| Compound | Symmetry | System | Method | Remark | Result | expt. |
|---|---|---|---|---|---|---|
| BOF | Pnma | - | r2SCAN | - | mass density 2.30 g/cm3; E_compound − E_competing phases 10 meV per atom | - |
| lithium yttrium antimonide (Li3YSb2) | P-3m1 | - | r2SCAN+rVV10 | - | mass density 4.64 g/cm3; E_compound − E_competing phases -19 meV per atom; atomisation energy per atom 3.44 eV atom⁻¹ | - |
| sulvanite copper tantalum telluride | - | - | HSE06 | - | calculated minimum direct band gap 2.32 eV; calculated Eg (with SOC) 1.74 eV; mass density 6.69 g/cm3; E_compound − E_competing phases -100 meV per atom | - |
| marcasite-type FeP2 | Pnnm | - | r2SCAN | - | ΔEf -0.43 eV atom⁻¹ | formation enthalpy -46 kcal/mol (298 K) |
| cesium nickel telluride (CsNi2Te2) | I4/mmm | - | r2SCAN | - | transport spin polarisation Pt (negative for minority spin) 0.00 %; lowest plasma frequency ωp along any direction 0.39 eV; largest principal value of the plasma frequency tensor 3.65 eV; electron mean free path–resistivity product λρ_0 19.8 10⁻¹⁶ Ω m²; ρλ along the best axis 13.3 10⁻¹⁶ Ω m²; RMS Fermi velocity vF,rms 3.56 10⁵ m/s | - |
| LiMgMn2GeAs | P4mm | - | PBEsol | - | mean atomic volume 15.1 A^3/atom | - |
| barium tin sulfide (BaSnS3) | Pnma | temperature: 900, bands: hse06, carriers: holes, doping: 19 | AMSET without the carriers' screening of phonons (r2SCAN's bands fitted to HSE06's, with spin-orbit coupling) | - | hole mobility at 900 K (AMSET) 2 cm²/(V s); hole mobility μh at 900 K along the second-highest-mobility axis (AMSET) 2 cm²/(V s); Fröhlich scattering fraction for holes in the impurity-free crystal at 900 K 97 %; inverse hole lifetime due to polar phonons in the impurity-free crystal at 900 K 769.7 per ps; μh (p = 10¹⁹ cm⁻³, 900 K, AMSET) 2 cm²/(V s); hole conductivity σp from AMSET (10¹⁹ holes/cm³, 900 K) 3 S/cm | - |
| calcium yttrium phosphide (Ca2YP2) | P-3m1 | - | r2SCAN | - | energy width ΔE of the transparent range above the lowest plasmon resonance 0.58 eV; energy width of the hyperbolic regime 0.35 eV; chroma C* 9; CIELAB lightness 67; colour coordinate a* -5; CIELAB b* 7 | - |
| NOF3 (trifluoramine oxide) | R3m | (31-42)-oriented surface | r2SCAN+rVV10 | - | specific surface energy 0.07 J m-2 | - |
| lithium calcium nickel oxide (LiCa3Ni8O16) | P1 | - | r2SCAN, harmonic | - | frequency of the lowest-lying optic mode at the Brillouin-zone centre (r²SCAN, imaginary taken as negative) 94 cm⁻¹; highest zone-centre mode frequency from r²SCAN, neglecting LO–TO splitting 612 cm⁻¹; lowest phonon frequency at cell-doubling wave vectors from r2SCAN (negative values denote imaginary modes) 51 cm⁻¹; frequency of the leading phonon instability in r²SCAN (negative, 0 if no mode is unstable) 0 cm⁻¹; highest frequency in the r²SCAN phonon dispersion 613 cm⁻¹; average phonon frequency (r2SCAN) 363 cm⁻¹ | - |
| Ba2CaZn2As2F4 | I4/mmm | gap: G0W0, wavelength: 193, thickness: 500 | r2SCAN with independent particles and G0W0's gap, at long wavelengths | - | static refractive index in the independent-particle approximation 2.40; zero-frequency birefringence at the independent-particle level 0.151 | - |
| cesium copper niobium telluride (Cs2Cu7Nb3Te12) | Imm2 | - | r2SCAN | - | ΔEf -0.53 eV atom⁻¹ | - |
| Ga2OSe2 | Cmc21 | - | r2SCAN+rVV10 | - | ΔEf -1.02 eV atom⁻¹ | - |
| Be2SiO4 (beryllium silicate) | I-42d | - | r2SCAN | - | net magnetization 0.00 μ_B/atom | - |
| (0001)-oriented rhombohedral bismuth telluride surface | - | - | r2SCAN+rVV10 | - | ionization energy 5.66 eV | Bi2Te3 (R-3m): ionisation energy 5.3 eV (photoemission threshold) |
| ZnGa2GeN4 | Pmc21 | - | r2SCAN | - | mean atomic volume 11.4 A^3/atom | - |
| (100)-oriented K6Mg3As4S14 surface | I213 | - | r2SCAN | perhaps lowered by a distortion | specific surface energy 0.49 J m-2 | - |
| GeSi7C8 | P-3m1 | - | r2SCAN | - | modulus of rigidity 193 GPa; tensile modulus 448 GPa | - |
| FeGeO3F | Amm2 | temperature: 300, grain: 20 | r2SCAN+U | - | four-phonon scattering fraction for heat-carrying modes at 300 K from the Boltzmann transport equation with r2SCAN+U 11.4 %; r2SCAN+U BTE phonon MFP at 50% thermal conductivity accumulation at 300 K 15.7 nm | - |
| orthorhombic Sr2ScGaO5 | - | temperature: 300 | Boltzmann equation in the hybrid HSE06 | - | average κL at 300 K (HSE06, BTE) 2.88 W/mK; lowest principal lattice thermal conductivity (LTC) at 300 K from an HSE06 phonon BTE calculation 2.76 W/mK; κL anisotropy (max/min) at 300 K from the HSE06 phonon BTE 1.09; mean phonon Γ/ω (HSE06, 300 K) 3.5 %; off-diagonal fraction κOD/κL at 300 K from phonon Boltzmann transport at the HSE06 level 20.74 % | - |
| montroydite (HgO) | Pnma | (010) surface | r2SCAN+D4 | - | specific surface energy 0.30 J m-2 | - |
| CoRh2O4 (cobalt rhodite) | Pnma | - | r2SCAN+U | - | mean atomic volume 10.8 A^3/atom | - |
| magnesium copper tin germanide (Mg4Cu4Sn3Ge) | P-43m | - | r2SCAN, for the best-conducting or the mean polarisation | - | first plasmon energy Ep (best-conducting or mean polarisation) 2.07 eV | - |
| Gd-Fe-Ni compound Gd2Fe3Ni7 | C2/m | (001)-oriented surface | r2SCAN | - | specific surface energy 1.93 J m-2 | - |